First-principles data

Calculations on tetragonal ZrHfC2 [No. 123] (under uniaxial strain of +1% in the [001] direction) with DFT-PBE yield an electronic density of states near the Fermi level (within about 0.2 eV) of 0.141 states/eV per atom, an E(ε) − E(0) of 1.669 meV per atom and a uniaxial normal stress (compression negative) of 4.205 GPa.